Ca2InGa2GeSi2O12F (P21/m, No. 11), permittivity: HSE06 | an optimally tuned hybrid (PBE-based, from HSE06's permittivity) | tuned short-range Hartree–Fock exchange fraction 32.1 % | ⟨r²⟩ − ⟨r⟩² of the Wannier function used for tuning 0.93 Å²
dolomite-type barium titanium borate (R-3, No. 148) | an optimally tuned hybrid (PBE-based) | tuned short-range Hartree–Fock exchange fraction 29.7 % | ⟨r²⟩ − ⟨r⟩² of the Wannier function used for tuning 1.04 Å²
chalcopyrite BeSiAs2 | an optimally tuned hybrid (PBE-based) | tuned short-range Hartree–Fock exchange fraction 27.2 % | ⟨r²⟩ − ⟨r⟩² of the Wannier function used for tuning 2.97 Å²
Al2RhTa3O6F12 (P-3, No. 147) | an optimally tuned hybrid (PBE-based) | tuned short-range Hartree–Fock exchange fraction 25.3 % | ⟨r²⟩ − ⟨r⟩² of the Wannier function used for tuning 1.10 Å²
Cs2HgSnTe4 (Fddd) | an optimally tuned hybrid (PBE-based) | tuned short-range Hartree–Fock exchange fraction 32.1 % | ⟨r²⟩ − ⟨r⟩² of the Wannier function used for tuning 3.42 Å²
Cs5Ta2Nb3O10F10 (Pc, No. 7) | an optimally tuned hybrid (PBE-based) | tuned short-range Hartree–Fock exchange fraction 25.0 % | ⟨r²⟩ − ⟨r⟩² of the Wannier function used for tuning 1.08 Å²
Sb(BO3)(TeO3) (P31c, No. 159) | an optimally tuned hybrid (PBE-based) | tuned short-range Hartree–Fock exchange fraction 26.1 % | ⟨r²⟩ − ⟨r⟩² of the Wannier function used for tuning 0.87 Å²
wolframite-type scandium tantalate (P2/c, No. 13) | an optimally tuned hybrid (PBE-based) | tuned short-range Hartree–Fock exchange fraction 25.3 % | ⟨r²⟩ − ⟨r⟩² of the Wannier function used for tuning 1.07 Å²
MgHgTe2 (I-42d) | an optimally tuned hybrid (PBE-based) | tuned short-range Hartree–Fock exchange fraction 31.6 % | ⟨r²⟩ − ⟨r⟩² of the Wannier function used for tuning 8.57 Å²
xenotime yttrium phosphate (I41/amd, No. 141) | an optimally tuned hybrid (PBE-based) | tuned short-range Hartree–Fock exchange fraction 33.8 % | ⟨r²⟩ − ⟨r⟩² of the Wannier function used for tuning 1.73 Å²
luzonite-type InGa3N4 | an optimally tuned hybrid (PBE-based) | tuned short-range Hartree–Fock exchange fraction 19.1 % | ⟨r²⟩ − ⟨r⟩² of the Wannier function used for tuning 2.02 Å²
chalcopyrite silver gallium selenide | an optimally tuned hybrid (PBE-based) | tuned short-range Hartree–Fock exchange fraction 30.8 % | ⟨r²⟩ − ⟨r⟩² of the Wannier function used for tuning 2.48 Å²